First-principles data

Compound, Symmetry, Case, Method, Largest persistent d-electron local moment in the paramagnet [μ_B], Maximum short-time (τ = 0) d-shell moment [μ_B]
As₂CrLa, -, "slab model of the (112̄0) surface, about 8 Å thick (on the ordered crystal's own axes), with Pr for the outermost La", PBEsol+DMFT, 3.693, 3.881
AsMn₂ (110) surface, #216, 7.7 Å film, PBEsol+DMFT, 3.160, 3.415